Calculated properties

HSE06 gives Zn at the Ni position (Zn(Ni)) in ErNi2P2 in No. 139 (doped with 25% zinc) a density of states within about 0.4 eV of the Fermi energy of 0.272 states/eV per atom, a spin polarization near EF of -1.94 %, a net spin magnetisation per cell of 5.964 μB and a largest atomic spin magnetic moment of 2.964 μB.

PBEsol gives Y2Cu2Te in No. 187 a density of states within about 0.4 eV of the Fermi energy of 0.644 states/eV per atom.

HSE06 gives a neutral Co vacancy defect (Vac(Co)) in CaCo4P2 in No. 136 (28-atom host supercell) (remark: doubtful: the cells may be in different spin or electronic states, so their differences needn't come from the stated change) a density of states within about 0.4 eV of the Fermi energy of 0.256 states/eV per atom and a net spin magnetisation per cell of 23.57 μB.

HISS predicts that Bi at the Au position (Bi(Au)) in L12 AuCu3 in No. 221 (sublattice concentration 1/8) has a density of states within about 0.4 eV of the Fermi energy of 0.210 states/eV per atom.